Computed values

| Compound | Space group | Functional | Bulk modulus [GPa] |
|---|---|---|---|
| Ag₈Te | I4/mmm, No. 139 | r2SCAN | 89 |